Computed values

At the rev-vdW-DF2 level, the band of the Si-O stretch of O bonded to Hf and Si (mixed with the C-C stretch of CH3 bonded to C; the higher in wavenumber of 2 such; one mode per cell) at the reacting site before the step (O)2Hf(NEtMe)2* + H2O → (O)2Hf(NEtMe)(OH)* + HNEtMe (earlier: Hf(NEtMe)4 binds at O-H and loses NEtMe as HNEtMe, then the grafted group loses NEtMe as HNEtMe to another O-H) on a-SiO2 (4.1 OH/nm²) (A_cell = 1.5 nm²) (remark: one small patch, and a learned potential made the glass) shows a mean length of the stretching bonds of 1.612 Å.